DFT results

According to r2SCAN with HSE06 band edges, a Bi atom occupying an Y lattice site (Bi_{Y}) in Al3YN4 (space group Cm) (an ordered alloy, in the growth that favours it most, with chemical potentials relative to the elements of 0 eV for Bi and -2.89 eV for Y) (remark: the host itself is unstable; the chemical potentials are unsure; not checked against measurements) has a formation energy with Fermi level at valence band top (charge +2) of -0.88 eV, a formation energy with Fermi level at valence band top (charge +1) of 0.73 eV, a formation energy with Fermi level at valence band top (charge 0) of 3.03 eV, a formation energy with Fermi level at valence band top (charge -1) of 6.72 eV and a formation energy with Fermi level in mid gap of 2.58 eV.
At the r²SCAN level, Mo substituting for Ni at the Σ5 (310)[001] symmetric tilt grain boundary in CsCl-type NiAl (substituting for Ni 1.2 Å from the boundary plane, one solute atom per 0.78 nm²) (remark: not checked against measurements) shows a segregation energy from a substitutional site in bulk NiAl (negative if bound) of -0.29 eV.
According to harmonic transition-state theory on optB88-vdW//rev-vdW-DF2, AlH(CH3)2* ⟶ AlH(CH3)* + CH3* on Al/Sc-terminated Al3Sc(111) with a Cp areal density of 3.0 per nm² (2.03 nm² cell) (remark: the same calculation in rev-vdW-DF2 missed its lab check on clean surfaces' barriers; the surface itself rearranges; may include a further rebuilding of the surface) has a log10 of the forward rate constant in s⁻¹ (200 °C) of 3.7, a log10 of the forward rate constant in s⁻¹ (300 °C) of 5.2, a log10 of the forward rate constant in s⁻¹ (400 °C) of 6.2, a log10 of the backward rate constant in s⁻¹ (300 °C, per site at unit coverages) of 4.1 and a log10 of the reaction probability per collision from the gas (300 °C, if the layer doesn't block it) of -1.3.
According to r2SCAN+rVV10 with HSE06 band edges, Sn on Zn's site in MgZnSe2 (space group P-4m2) (an ordered alloy) has a zero phonon line (hole capture at charge 0) of 1.60 eV, a relaxation energy (hole capture at charge 0) of 0.41 eV, a mean phonon energy (hole capture at charge 0) of 23 meV, a lower bound on the Huang Rhys factor (hole capture at charge 0) of 17.8, a classical barrier to nonradiative capture (hole capture at charge 0) of 0.87 eV and an emission width at 300 K (hole capture at charge 0) of 0.35 eV.
According to PBEsol with spin-orbit coupling, AlInSeTe2 in a single α-In2Se3-type layer with bottom-up stacking Te, Al, Se, In, Te (the polar form is the one with its fourfold metal below, in the reversed form with its fourfold metal above, on the polar form's lattice) (remark: not checked against measurements) has a calculated band gap of 0.95 eV.
According to transition-state theory on r2SCAN+rVV10, the reaction Hf-O + NH3 → Hf-NH2 + H-O of one molecule with one Hf-O bond in HfAl2O5 in the amorphous state (at one 1.96 Å bond picked for a low product, with the attacked Hf bonded to 6 O, and the leaving O to 2 Hf at an angle of 139° to the bond) (remark: not checked against measurements; a learned potential made the glass; other bonds change too; may be several orders of magnitude too high; the search is unsure in glasses with a metal; leaves out any barrier to the bond's final parting; no tunnelling or back reaction) has a log10 of the rate per bond in s⁻¹ (in equilibrium with the gas at 1 bar, 25 °C) of -27.2.
At the r2SCAN + defect scattering theory level, interstitial C next to a vacancy of La in LaSi2 (space group I41/amd) (remark: not checked against measurements) shows a residual resistivity in the dilute limit (averaged over directions) of 31.6 μΩ cm per at.%, a residual resistivity in the dilute limit (along a) of 30.9 μΩ cm per at.% and a residual resistivity in the dilute limit (along c) of 33.1 μΩ cm per at.%.
At the r2SCAN+rVV10 level, an N atom (in C6H18N3O3Zr; bonded to 2 C and Zr; one of 3 alike) of the adsorbed product of the step O-Zr(NMe2)3* + O3 → O-Zr(NMe2)2(NMeCH2-OOOH)* (earlier: Zr(NMe2)4 binds at O-H and loses NMe2 as HNMe2) on α-cristobalite SiO2(101) with 4.9 single silanols per nm² (coverage 0.61 per nm²) (remark: the product may have lower forms) shows a shortest bond length N-C of 1.40 Å, a longest bond length N-C of 1.46 Å, a bond length N-Zr of 2.10 Å and a height above the adsorbate-free surface's top heavy atom of 2.5 Å.
At the LC-ωPBE-D3(BJ)/SMD//B3LYP-D4 level, the scission of the Si-N bond of Si(NH2)3-NH2 (a Si3N4 model cluster) by HF2⁻ in aqueous solution (1 further explicit water, etchant at 1 mol/L, associative path) (remark: this method missed its lab check; the change with temperature is unreliable; with so few waters the barrier may be far off; ωB97M-V's Si-N barriers are far below those from measured etch rates) shows a log10 of the Eyring rate per bond in s⁻¹ (80 °C, 1 mol/L of etchant) of 2.6.
At the r²SCAN level, the V_Ni–O complex in nickel monosilicide (NiSi) (space group Pnma) (O next to 3 Si, including the vacancy's formation, O taken from O2 gas, removed Ni referred to the pure element) (remark: not checked against measurements) shows a solution energy (without zero-point energy) of -0.08 eV and a solution energy (with zero-point energy) of -0.04 eV.
At the r2SCAN+rVV10 level, Ti-alloyed polar Pca2₁ HfO2 with Ti on 12.5% of cation sites (clamped to the polar phase's (111) plane at 0% biaxial strain, in its own lowest orientation, one quasi-random Hf28Ti4O64 cell) shows a volume per cation site of 32.52 Å³ and a mean in-plane stress (positive if tensile) of -0.2 GPa.
At the harmonic transition-state theory on r2SCAN+rVV10//rev-vdW-DF2 level, the formation of Al(CH3)2* and CH3* from Al(CH3)3* on the (10-15) facet of Ru already carrying 7.4 CH3* per nm² (1.35 nm² cell) (remark: the same calculation in rev-vdW-DF2 missed its lab check on clean surfaces' barriers; the layer rearranges into a higher form than its reference, and a lower one may exist; any barrier to entering the layer is left out; may be too fast, as any rise to the separated fragments isn't counted) shows a log10 of the reaction probability per collision from the gas (300 °C, if the layer doesn't block it) of 0.0.